Calculations on AlCr2MoC2 in P6_3/mmc, #194 with AM05 yield a total magnetic moment per atom of 0.37 Bohr magnetons per atom. Calculations on AlIrCo in F-43m, #216 (↑↑↓) with PBEsol yield a total magnetic moment per atom of 0.25 Bohr magnetons per atom.